Formula & Symmetry & System & Theory & Largest paramagnetic-state d-shell local moment at long times [μB] & Largest unscreened (instantaneous) d-shell local moment [μB] \\
\hline
KRuO4 & I41/a & (001) surface, 12.6 Å film & PBEsol+DMFT & 0.553 & 1.721 \\